Compound	Space group	Theory	Calculated offset of the lowest direct gap above the band gap from the TASK meta-GGA [eV]
Hf2ZrOs4Ir2Al2Si	P-3m1	TASK	0.34
4H-zinc(II) sulfide	P63mc, #186	TASK	0.00
zinc-blende MgSe	F-43m	TASK	0.00
Hf2N4Th	Cmcm, #63	TASK	0.48
Al3Hf2Ir3Os3Zr	P3m1, #156	TASK	0.05
NaO6RhSi2	C2/c, #15	TASK	0.00
LiBaMgGaSiN4	I-4	TASK	0.16
Ga2MgO7Sc2	Pm, #6	TASK	0.00
BeInN3Si	Cc, #9	TASK	0.24
AlBe3CuO5	R3m, #160	TASK	0.00
Hf3N4 (trihafnium tetranitride)	Pnma, #62	TASK	0.00
HfO2 (hafnium dioxide)	Pa-3, #205	TASK	0.60